Calculated properties

formula, space group, case, functional, remark, result
BaMg2Zn2Ge2, R-3m, -, r2SCAN meta-GGA, -, average DOS within approximately ±0.4 eV of the Fermi level 0.203 states/eV per atom
La5Se4S, I4/mmm, "(100) surface, 6.3 Å film", DFT (PBEsol), doubtful, average DOS within approximately ±0.2 eV of the Fermi level 0.559 states/eV per atom
Zn7CdS6Se2, P3m1, "neutral Zn vacancy (VZn) (site 4 of 7), 48-atom cell", HSE06 hybrid DFT, "doubtful: differences from other cells or methods may come from unequal k-meshes, smearings or other settings", net spin magnetic moment per cell 0.000 μ_B; maximum site-projected spin moment 0.000 μ_B
magnesium nitride Mg3N2, Ia-3, "Br at the N position (BrN) (site 2 of 2), 1 in 16", PET-OMat-S (machine-learned potential), -, substitutional energy 3.20 eV